formula & case & method & remark & work of separation, W$_{sep}$ [J m⁻²] \\
\hline
hcp-Ru symmetric tilt GB, GB plane (11$\bar{2}$8), tilt axis [1$\bar{1}$00] & - & RPBE & not checked against measurements & 3.74 \\
the Σ5 (310)[001] symmetric tilt grain boundary in CsCl-type NiAl & - & r²SCAN & not checked against measurements & 3.52 \\
Σ37 (610)[001] symmetric tilt grain boundary in bcc W & - & GGA-PBEsol & not checked against measurements & 6.21 \\
Σ59(7$\bar{1}$3)[11$\bar{2}$] symmetric tilt GB in fcc Au & - & r²SCAN & not checked against measurements; a lower structure may exist & 1.74 \\
Σ51 (117)/[1$\bar{1}$0] symmetric tilt boundary of FCC Rh & - & GGA-PBEsol & not checked against measurements & 4.28 \\
Σ3 (111) twin boundary in B20 CoSi & - & GGA-PBEsol & not checked against measurements & 3.65 \\
(023) twin boundary of C54-type TiSi$_2$ & axes ordered a < b < c & r²SCAN & not checked against measurements & 2.62 \\
Σ99 (7 7 10)[1-10] symmetric tilt grain boundary in bcc Mo & - & GGA-PBEsol & not checked against measurements & 4.86 \\
the Σ5 (210)[001] symmetric tilt grain boundary in diamond-cubic C & - & HSE & not checked against measurements & 10.06 \\
the (30-31)[1-210] symmetric tilt grain boundary in hcp Os & - & GGA-PBEsol & not checked against measurements & 5.82 \\
Σ5 (110)/(7-10)[001] asymmetric tilt grain boundary in rock-salt TiN & - & GGA-PBEsol & not checked against measurements; may depend on the cell's size & 1.83 \\
Σ5 (001) twist grain boundary in rock-salt HfN & - & r²SCAN & not checked against measurements; the cut leaves faces that lie above the crystal's plain ones & 1.62 \\
the Σ9 (552)/(-1-12)[1-10] asymmetric tilt grain boundary in fcc Al & - & r²SCAN & not checked against measurements & 1.56 \\
Σ11(113)[1$\bar{1}$0] symmetric tilt boundary in an fcc Ir bicrystal & - & GGA-PBEsol & not checked against measurements & 6.02 \\
Σ5 [001] (430)/(100) asymmetrical tilt grain boundary in face-centered cubic copper & - & r²SCAN & not checked against measurements & 2.79 \\
the (312) twin boundary in β-Sn & - & r²SCAN & not checked against measurements; r2SCAN puts another bulk phase lower; may depend on the cell's size & 0.83 \\